First-principles data

[DFT-r2SCAN] BaMn2C2 (space group I4/mmm), (1 0 1) face, 10.2 Å film (remark: doubtful: it includes the strain energy of another functional's geometry): γ_surf = 1.55 J m⁻²
[DFT-r2SCAN] Ni3Cu7 (space group C2/m), (1 1 0) face, 10.2 Å film: γ_surf = 2.12 J m⁻²
[DFT-PBEsol] SrPtCuAl5 (space group Imm2), (0 1 0) face, 14.6 Å film: γ_surf = 1.34 J m⁻²
[MACE-MPA-0 (machine-learned potential)] HfZrAg (space group P4/nmm), (100) surface, 4.6 Å film: γ_surf = 1.54 J m⁻²
[PET-OMAD-S (machine-learned potential)] ordered Ta0.5Nb0.5C (space group R3m), (11-20) face, 9.3 Å film: γ_surf = 3.25 J m⁻²
[DFT-HSE06] CdAl4As4Se (space group R3m), (11-20) surface, 6.1 Å film: γ_surf = 0.72 J m⁻²
[DFT-r2SCAN] NbIr (space group P4/mmm), (101) surface, 4.6 Å film (remark: doubtful: the cells may differ in a second way, such as a distortion that only some of them made, so their differences needn't come from the stated change): γ_surf = 2.23 J m⁻²
[PET-OMAD-S (machine-learned potential)] Hf3GaN (space group Cmcm), (110) surface, 9.5 Å film: γ_surf = 2.11 J m⁻²
[DFT-HSE06] Mg2C3 (space group C2/m), (100) surface, 14.0 Å film: γ_surf = 1.74 J m⁻²
[DFT-PBEsol] Ba2PtPd (space group P2_1/m), (0 1 0) face, 6.9 Å film: γ_surf = 0.68 J m⁻²
[rev-vdW-DF2] orthorhombic palladium monosilicide, (1 1 0) face, 4.4 Å film (remark: doubtful: it includes the strain energy of another functional's geometry): γ_surf = 1.76 J m⁻²
[BEEF-vdW] SrLaAuGe (space group F-43m), (110) surface, 7.9 Å film (remark: doubtful: it includes the strain energy of another functional's geometry): γ_surf = 0.69 J m⁻²
[DFT-r2SCAN] Mn3Ga2Al (space group Cmmm), (010) surface, 11.4 Å film: γ_surf = 1.23 J m⁻²
[DFT-r2SCAN] ordered Na0.8Li0.2I (space group Immm), (0 0 1) face, 11.2 Å film: γ_surf = 0.25 J m⁻²
[optB88-vdW] BaIn4Ge2 (space group P4_2/mnm), (0 0 1) face, 11.2 Å film (remark: doubtful: it includes the strain energy of another functional's geometry): γ_surf = 0.49 J m⁻²
[DFT-HSE06] LaRuCo2 (space group R3m), (11-20) surface, 8.3 Å film (remark: doubtful: it includes the strain energy of another functional's geometry): γ_surf = 1.34 J m⁻²